First-principles data

Q: What does r2SCAN give for an O atom (bonded to 1 Ga and 3 Zn; 2.86 Å from the defect) at interstitial H (charge +1; as a hydroxyl; nearest metals Zn at 2.4 Å, Zn at 2.6 Å, Zn at 2.6 Å, Zn at 3.0 Å and Ga at 3.0 Å) in gallium zinc oxide (amorphous, 1 Ga per 5 Zn) (remark: not checked against measurements; a learned potential made the glass; without the cell's charged background, about 0.2 eV higher per unit of positive charge; with the core hole its sign may differ)?
A: The initial-state contribution to the O 1s binding energy shift from the average over O atoms in the defect-free film is 0.77 eV and the O 1s binding energy shift without final-state effects, relative to the same atom in the absence of the defect is 0.22 eV.

Task: estimate the rev-vdW-DF2 result for single Ti atom on freestanding 1H-TaS₂ monolayer with one S vacancy in the top S layer (adsorbed from above) (remark: the same calculation in r2SCAN+rVV10 missed its lab check).
Answer: out-of-plane position relative to the sheet centre plane 2.20 Å

Task: estimate the harmonic transition-state theory on optB88-vdW//rev-vdW-DF2 result for the decomposition of surface-bound CHNH₂ to surface-bound NH₂ and CH on silicon-terminated NbSi₂(101̄2) (remark: the same calculation in rev-vdW-DF2 missed its lab check on barriers).
Answer: 300 °C reverse rate constant per site at unit coverages, log10(k/s⁻¹) -6.9

Task: estimate the r2SCAN ΔSCF result for an O atom (neighbours Ga at 1.82 Å (which has 4 O), Ga at 1.89 Å (4 O), Zn at 1.93 Å (4 O); 3.48 Å from the defect) at interstitial H (charge -1; as H on metal; nearest metals Zn at 1.7 Å, Zn at 1.7 Å, Zn at 2.8 Å, Ga at 2.8 Å and Zn at 3.1 Å) in gallium zinc oxide (amorphous, 1 Ga per 2 Zn) (remark: not checked against measurements; a learned potential made the glass; usually not the lowest form at this charge; without the cell's charged background, about 0.2 eV higher per unit of positive charge).
Answer: ΔE_B(O 1s) with respect to the pristine-film O average 0.04 eV

Q: What does r2SCAN + T-matrix and Boltzmann transport give for a P-on-Ga substitution in GaSb (charge-neutral) (remark: this method missed its lab check; rough, as its electronic state depends on the k-points)?
A: The lattice thermal conductivity κ_L (300 K, 1e17 defects/cm³) is 35.7 W m-1 K-1, the lattice thermal conductivity (LTC) with 1 × 10^18 defects/cm^3 at T = 300 K is 32.3 W m-1 K-1, the lattice thermal conductivity at 300 K for a defect concentration of 1 × 10¹⁹ cm⁻³ is 22.8 W m-1 K-1, the lattice thermal conductivity κ_L (300 K, 1e20 defects/cm³) is 12.0 W m-1 K-1 and the lattice part of the thermal conductivity at 300 K with 1 × 10²¹ defects per cm³ is 3.99 W m-1 K-1.

Q: What does LDA give for tellurium-doped ZrO₂ in the polar Pca2_1 phase, Te on 6.25% of cation sites (zero pressure, single Zr₃₀Te₂O₆₄ SQS realization, uniform (no nucleation or domain walls) switching via Pbcm with through-plane O displacement past the cations) (remark: the same calculation in r2SCAN+rVV10 missed its lab check; real films switch at far lower fields)?
A: The intrinsic coercive field from max. dE/dP along the path, forward switching is 16.0 MV/cm and the ideal coercive field from the steepest point of the switching energy profile, backward is 15.5 MV/cm.

Task: estimate the LDA on rescaled PBEsol geometries result for the [001]-oriented step edge on the (110) face of Cu [Fm3̄m, no. 225] (vicinal model: unreconstructed (430), single-height steps, terrace width = 8.8 Å) (remark: rough, as it depends on the slab's thickness; such dipoles came out smaller than the few measured ones).
Answer: electric dipole moment of one repeat length of step (positive for work function change ΔΦ < 0) 0.023 D

Q: What does HSE06 give for substitutional Cd in Si (charge 0, spin 1, about C3v symmetry, nucleus: Si with 4 Si at 2.36 Å, 3.73 Å from the atom with the most spin, mean of 6 alike) (remark: the ground state is unsure; the isotropic part lacks core polarization)?
A: The smallest-magnitude principal value of the ²⁹Si hyperfine tensor is -5.77 MHz, the intermediate-magnitude principal value of the ²⁹Si hyperfine tensor is -6.01 MHz and the largest-magnitude principal value of the ²⁹Si hyperfine tensor is -13.3 MHz.